Computed values

| crystal | system | method | remark | result |
|---|---|---|---|---|
| Nb atom adsorbed on free-standing graphene containing a divacancy with 4 N-for-C substitutions around its edge | - | r²SCAN+rVV10 | not checked against measurements; leaving the opening costs more | through-sheet diffusion barrier from where the atom lands 0.87 eV |
| Ru(0001) with a (2×2) overlayer of 0.25 ML O in hcp hollow sites | reaction Ru(EtCp)2 → C14H17Ru* + H* (by C-H scission, with the H going to the surface's O; Ru(EtCp)2 = bis(ethylcyclopentadienyl)ruthenium), surface cell area 1.01 nm² | RPBE//r²SCAN+rVV10 | not checked against measurements | energy change from isolated reactants to adsorbed products, surface annealed 1.00 eV |
| MoO2Cl2 on the fluorinated (111) surface of bixbyite Y2O3 carrying 3.1 bridging F atoms per nm² | non-dissociative adsorption, θ = 0.52 nm⁻² | r²SCAN+rVV10 | not checked against measurements; at best metastable, as a reacted form is lower in r2SCAN+rVV10 | adsorption energy, negative when adsorption is favourable -2.61 eV |
| amorphous ternary oxide containing indium and gallium in a mole ratio of 2 to 1 | O atom (bonded to 4 In at 2.20 to 2.27 Å), defect-free quenched configuration #1 | HSE06 on r²SCAN geometries | such values missed their lab check; a learned potential made the glass | ¹⁷O quadrupolar coupling constant C_Q 2.70 MHz |
| Si42C10O64 model of amorphous silicon oxycarbide containing 9 at.% carbon and no hydrogen | one N2 molecule, guest at the saddle point in one glass model's migration bottleneck, inside a ring with 7 Si and 7 O members, centred 2.31 Å from the nearest atom before gas insertion, tightest contact N to O 2.52 Å | r²SCAN+rVV10 | the glass is a bond-switching model; for the intact gas, which may also react with the glass | highest harmonic frequency from the guest-only partial Hessian 2490 1/cm; 2nd highest guest harmonic frequency in the frozen-host approximation 290 1/cm; ω_harm of the guest (3rd highest mode, fixed host) 260 1/cm; 4th highest harmonic normal-mode frequency of the gas species with the glass network fixed 210 1/cm; 5th highest harmonic normal-mode frequency of the gas species with the glass network fixed 190 1/cm |
| elemental silicon (Si) | point defect Cr_i | DD-RSH-CAM | - | r_min(Cr–Si), charge state q = +1 2.47 Å; r_min(Cr–Si), charge state q = 0 2.47 Å |
| reaction 1/2 [CoCl2]2(g) + 5/2 SiH3N(CH3)2(g) → CoSi2(s) + 1/2 SiCl4(g) + 5/2 HN(CH3)2(g) + 5/2 H2(g) | - | ωB97M-V with measured sublimation enthalpies and rev-vdW-DF2's formation energy of the solid | this method missed its lab check | ΔHr at 298 K -2.72 eV |
| 4H-carborundum | C_Si–H_i, 4H polytype, charge 0, spin 1/2, on the hexagonal site of Si, about Cs symmetry, nucleus: H with 1 C at 1.09 Å, part of the defect, 1.65 Å from the atom with the most spin | PBEsol on HSE06 geometries | - | isotropic component of the ¹H hyperfine tensor -11.7 MHz; ¹H anisotropic hyperfine constant b (A∥ = a + 2b) 18.9 MHz; N↑ − N↓ in the atom's Voronoi cell 0.050 electrons |